Computed values

tetragonal AsCaNi2Si [I4mm]
functional: HSE06
density of states within about 0.4 eV of the Fermi level: 0.394 states/eV per atom

monoclinic Mo4N8RuTi3 [Cm], point defect V_N⁰ (site 5 of 8), 32-atom cell
functional: r²SCAN
density of states within about 0.4 eV of the Fermi level: 0.402 states/eV per atom

tetragonal Ba2CuNPd [P4/mmm], point defect C_N, 1 in 6
functional: r2SCAN+SOC
density of states within about 0.4 eV of the Fermi level: 0.287 states/eV per atom

MoAl5 [P6322], Li substituting for Al (site 2 of 3), 2.5% Li
functional: HISS
density of states within about 0.4 eV of the Fermi level: 0.132 states/eV per atom

AgCu2Al4 [Fmm2]
functional: r²SCAN
density of states within about 0.4 eV of the Fermi level: 0.338 states/eV per atom

trigonal Al11As4MgN8 [P3m1], far pair
functional: OFR2
density of states within about 0.4 eV of the Fermi level: 0.078 states/eV per atom

monoclinic BiHg4In2SbSr2 [Cm]
functional: rMGGAC
density of states within about 0.4 eV of the Fermi level: 0.254 states/eV per atom

tetragonal Au8Rh [I4/mmm]
functional: AM05
density of states within about 0.4 eV of the Fermi level: 0.591 states/eV per atom

rhombohedral Be17Hf2 [R-3m], point defect V_Be⁰ (10-fold site), 38-atom cell
functional: HSE12s+SOC
density of states within about 0.4 eV of the Fermi level: 0.155 states/eV per atom

Cr3Si-type Nb3Pt, point defect Hf_Nb, 1 in 24
functional: MS-PBEl
density of states within about 0.4 eV of the Fermi level: 1.034 states/eV per atom

monoclinic Au2RhSr8 [C2/m]
functional: rev-vdW-DF2
density of states within about 0.4 eV of the Fermi level: 0.711 states/eV per atom

rhombohedral Ga3GeNi4 [R3], point defect V_Ge⁰, 32-atom cell
functional: r2SCAN+SOC
density of states within about 0.4 eV of the Fermi level: 0.397 states/eV per atom

tetragonal N4Ta3Ti5 [P4mm]
functional: HSE06
density of states within about 0.4 eV of the Fermi level: 0.436 states/eV per atom

Pt6AuCu5 [Immm]
functional: r2SCAN+SOC
density of states within about 0.4 eV of the Fermi level: 0.926 states/eV per atom

cubic Ni7Pd [Fm-3m]
functional: LDA
density of states within about 0.4 eV of the Fermi level: 1.629 states/eV per atom
spin polarisation near the Fermi level: -57.52 %
largest spin moment on one atom: 0.683 μB

orthorhombic Rh3Sn5Y2 [Cmc21]
functional: HSE06
density of states within about 0.4 eV of the Fermi level: 0.340 states/eV per atom